Computed values

1. amorphous SiO2 with 4.1 F per nm², with adsorbed PH3, coverage 0.69 per nm², intact: RPBE-D3//r2SCAN+rVV10 (remark: not checked against measurements; one small patch, and a learned potential made the glass; the surface is metastable, as it has a lower form) adsorption energy (negative if bound) -0.26 eV
2. Hf(NEt2)4 adsorbed on Si(100)-(2×1), with one H on each dimer atom, coverage 0.42 per nm², intact: rev-vdW-DF2//r2SCAN+rVV10 (remark: not checked against measurements) adsorption energy (negative if bound) -0.77 eV
3. acetylacetone (enol) adsorbed on hydroxylated α-Al2O3(0001), with 15.3 bridging OH per nm², coverage 0.73 per nm², intact: rev-vdW-DF2//r2SCAN+rVV10 (remark: not checked against measurements) adsorption energy (negative if bound) -0.74 eV
4. Hf(NMe2)4 adsorbed on hydroxylated monoclinic HfO2(001), with 7.6 bridging OH per nm², coverage 0.95 per nm², intact: RPBE-D3//r2SCAN+rVV10 (remark: not checked against measurements; at best metastable, as a reacted form is lower in r2SCAN+rVV10) adsorption energy (negative if bound) -1.65 eV